Simulation summary

Q: What does HSE06+SOC give for an AlxGa1−xAs (x = 0.1875)/MgS heterostructure (substrate: GaAs(110)) (remark: this method failed a lab check: barrier for electrons)?
A: The conduction-band offset (second layer minus the first layer) is 0.313 eV.

Task: estimate the HSE06+SOC result for an InxGa1−xAs (x = 0.6875)/In0.125Al0.8125Ga0.0625As0.4375Sb0.5625 heterostructure (substrate: In0.75Al0.25As(001)).
Answer: conduction-band offset (second layer minus the first layer) 1.18 eV, valence-band offset (first layer minus the second layer) -0.0764 eV, theoretical band gap of the first layer 0.405 eV and theoretical band gap of the second layer 1.51 eV

Task: estimate the HSE06+SOC result for In0.25Ga0.75As/AlP on GaAs0.5625P0.4375(110).
Answer: conduction-band offset (second layer minus the first layer) -0.135 eV, valence-band offset (first layer minus the second layer) 1.28 eV, theoretical band gap of the first layer 1.00 eV and theoretical band gap of the second layer 2.15 eV

Q: What does HSE06+SOC give for In0.5625Al0.1875Ga0.25As/In0.3125Al0.6875As on InP(001)?
A: The conduction-band offset (second layer minus the first layer) is 0.632 eV, the valence-band offset (first layer minus the second layer) is 0.195 eV, the theoretical band gap of the first layer is 0.882 eV and the theoretical band gap of the second layer is 1.71 eV.

Task: estimate the a dielectric-dependent hybrid+SOC result for a NaxAg1−xTaO3 (x = 0.5)/PbTiO3 heterostructure (substrate: KTaO3(001)) (remark: this method failed a lab check: barrier for electrons).
Answer: conduction-band offset (second layer minus the first layer) -0.410 eV

Q: What does HSE06+SOC give for GaSb/In0.5625Al0.4375P on InAs0.0625P0.9375(110)?
A: The conduction-band offset (second layer minus the first layer) is -0.0844 eV, the valence-band offset (first layer minus the second layer) is 1.43 eV, the theoretical band gap of the first layer is 0.416 eV and the theoretical band gap of the second layer is 1.76 eV.

Task: estimate the HSE06+SOC result for an InxGa1−xAs (x = 0.75)/AlAs heterostructure (substrate: In0.3Ga0.7As(001)).
Answer: conduction-band offset (second layer minus the first layer) 0.719 eV, valence-band offset (first layer minus the second layer) 0.621 eV, theoretical band gap of the first layer 0.467 eV and theoretical band gap of the second layer 1.81 eV

Q: What does HSE06+SOC give for In0.875Al0.125As/In0.3125Al0.3125Ga0.375Sb on In0.875Al0.125As(001)?
A: The conduction-band offset (second layer minus the first layer) is 1.00 eV, the valence-band offset (first layer minus the second layer) is -0.736 eV, the theoretical band gap of the first layer is 0.567 eV and the theoretical band gap of the second layer is 0.835 eV.

Task: estimate the HSE06+SOC result for In0.5625Al0.0625Ga0.375As/GaAs0.5Sb0.5 on InP(001).
Answer: conduction-band offset (second layer minus the first layer) 0.444 eV, valence-band offset (first layer minus the second layer) -0.394 eV, theoretical band gap of the first layer 0.691 eV and theoretical band gap of the second layer 0.741 eV

Task: estimate the HSE06+SOC result for an InxGa1−xAs (x = 0.4375)/InxAl1−xAs (x = 0.25) heterostructure (substrate: In0.25Al0.75As(001)).
Answer: conduction-band offset (second layer minus the first layer) 0.731 eV, valence-band offset (first layer minus the second layer) 0.455 eV, theoretical band gap of the first layer 0.743 eV and theoretical band gap of the second layer 1.93 eV

Q: What does HSE06+SOC give for an In0.3125Ga0.6875As0.125Sb0.875/In0.125Al0.875As0.4375Sb0.5625 heterostructure (substrate: GaSb(001))?
A: The conduction-band offset (second layer minus the first layer) is 0.502 eV, the valence-band offset (first layer minus the second layer) is 0.526 eV, the theoretical band gap of the first layer is 0.333 eV and the theoretical band gap of the second layer is 1.36 eV.

Q: What does HSE06+SOC give for Si0.5Ge0.4375Sn0.0625/Si0.9375Ge0.0625 on Si0.75Ge0.25(001)?
A: The conduction-band offset (second layer minus the first layer) is -0.242 eV, the valence-band offset (first layer minus the second layer) is 0.502 eV, the theoretical band gap of the first layer is 0.719 eV and the theoretical band gap of the second layer is 0.978 eV.